Simulation summary

With r2SCAN, we obtain for a Si dangling bond (backed by two Si and one Ge) near the interface of HfO2/SiO2 on Si0.5Ge0.5(001) strained to Si (0.6 Å into the Si0.5Ge0.5 from interface 4, the lower (001) face of Si0.5Ge0.5 against SiO2, total charge +1, reaction: Si-H + H in a bond of the channel → bare Si + H2) (remark: one path at one site in one model; a lower spin state wasn't relaxed; the same calculation in HSE06 missed its lab check) a ΔE of the initial state vs. lone neutral DB, free H2 and one hole at E_VBM(Si0.5Ge0.5) of 0.44 eV, an E(TS) − E(neutral DB) − E(H2, gas) − E(hole at Si0.5Ge0.5 VBM) of 1.17 eV and an E_final − [E(isolated DB⁰) + E(H2, gas) + E(h⁺ at Si0.5Ge0.5 VBM)] of 0.65 eV.